Simulation summary

crystal  case  theory  remark  result
a-HfO₂ with a surface OH coverage of 6.7 per nm²  reaction [C4H9S]* + Hf(OtBu)4 → OtBu* + [C4H9S]Hf(OtBu)3 (Hf(OtBu)4 = tetrakis(tert-butoxo)hafnium) at a full inhibitor layer of butanethiol (bound by BuSH + OH* → C4H9S* + H2O; 3.3 per nm²), surface cell area 1.19 nm²  HSE06-D3(BJ)//r2SCAN+rVV10  not checked against measurements; from a constrained structure, not a true saddle; one patch of a glass that a learned potential made  transition-state level, with the zero of energy at the separated reactants 0.99 eV
bare ruthenium(0001)  reaction RuCp2 → C10H9Ru* + H* (by C-H scission; RuCp2 = bis(cyclopentadienyl)ruthenium) at a full inhibitor layer of acetic acid (bound by AcOH → C2H3O2* + ½ H2; 7.6 per nm²), surface cell area 1.57 nm²  rev-vdW-DF2//r2SCAN+rVV10  not checked against measurements; from a constrained structure, not a true saddle; the inhibitors move aside, over an unknown barrier  transition-state level, with the zero of energy at the separated reactants 6.24 eV; ΔE‡ (from the adsorbed state) 6.56 eV; inhibitor-induced shift in transition-state energy (inhibited minus uninhibited surface, each at its best site) 7.96 eV
bare copper(111)  reaction HfCp(NMe2)3 → C11H22HfN3* + H* (by C-H scission; HfCp(NMe2)3 = (cyclopentadienyl)tris(dimethylamido)hafnium) at a full inhibitor layer of butylphosphonic acid (bound by BuPO3H2 → PC4H10O3* + ½ H2; 5.4 per nm²), less one molecule per cell,, surface cell area 1.48 nm²  optB88-vdW//r2SCAN+rVV10  not checked against measurements; a surface atom is drawn up, over an unknown barrier; from a constrained structure, not a true saddle; the inhibitors move aside, over an unknown barrier; the reference layer relaxed to a lower form  transition-state level, with the zero of energy at the separated reactants 1.93 eV; ΔE‡ (from the adsorbed state) 2.69 eV; inhibitor-induced shift in transition-state energy (inhibited minus uninhibited surface, each at its best site) 2.47 eV
amorphous SiO2 with 4.1 OH per nm²  reaction WF6 → WF5* + F* at a full inhibitor layer of acetic acid (bound by AcOH + OH* → C2H3O2* + H2O; 3.4 per nm²), 1.45 nm² cell  HSE06-D3(BJ)//r2SCAN+rVV10  not checked against measurements; one patch of a glass that a learned potential made; the slab has a lower form  transition-state level, with the zero of energy at the separated reactants 0.79 eV; ΔE‡ (from the adsorbed state) 1.24 eV; inhibitor-induced shift in transition-state energy (inhibited minus uninhibited surface, each at its best site) 0.35 eV